Calculated properties

Calculations on Cs2SnBrClI4 in #107 (+3% isotropic strain within the (001) plane) with r2SCAN yield a lattice strain perpendicular to the (001) planes of -3.031 %. With rev-vdW-DF2, we obtain for MnNbI6 in #162 a cell volume per atom of 35 Å³/atom. With SevenNet-l3i5 (machine-learned potential), we obtain for RuRhAl2 in P2/m (P2/m order) a polycrystalline shear modulus in the Voigt-Reuss-Hill approximation of 73.58 GPa, a Hill-averaged Young's modulus of 196.9 GPa, a maximum phonon frequency at Γ (simulation cell) of 327.6 cm⁻¹, an energy relative to the ordered Pm structure of -2.899 meV/atom, a ν_VRH of 0.338 and a polycrystalline longitudinal elastic wave velocity v_l of 6.157 km s⁻¹. Calculations on Sr2TiNbO6 in P4/mmm (+3% uniaxial strain along [100]) with SevenNet-0 (machine-learned potential) yield a total energy per atom referenced to zero strain of 8.303 meV/atom and a tension-positive uniaxial stress of 6.711 GPa. Calculations on L12 Mg3Sn with PBEsol (remark: doubtful) yield a Fermi velocity averaged over the Fermi surface of 11.26 10⁵ m/s. Calculations on ordered BaZr0.5Ti0.5O3 in #225 with PBEsol yield a B_0 of 171 GPa. With r2SCAN, we obtain for Ca2Fe2PbO7 in Cmc21 a max. atomic spin moment m_s of 3.980 Bohr magnetons. With vdW-DF2, we obtain for ordered Mg0.4Zn0.6O in #160 (at p = 2 GPa) a calculated min. direct gap of 1.526 eV. In the lab, Mg0.4Zn0.6O (alloy, wurtzite, P63mc) shows an optical gap of 4.35 eV (film, 298 K, direct-gap plot, excitonic edge, barrier layer, optical transmittance). With PBEsol, we obtain for CoAl in #187 a cell volume per atom of 12 Å³/atom. Calculations on Lu3Mn3Ga2Si in #174 (ε_biax = -3% in the (0001) plane, all other strains zero) with PET-OMat-S (machine-learned potential) yield a total energy per atom referenced to zero strain of 18.36 meV/atom and a mean in-plane stress σ_∥ (positive = tensile) of -5.676 GPa. Calculations on SnGe2SeTe2 in #156 (-0.75% isotropic strain within the (0001) plane) with PET-OMAD-S (machine-learned potential) yield a cell volume per atom of 26 Å³/atom. With r2SCAN, we obtain for NaBaNbBiO6 in #216 (at p = 4 GPa) a cell volume per atom of 14 Å³/atom.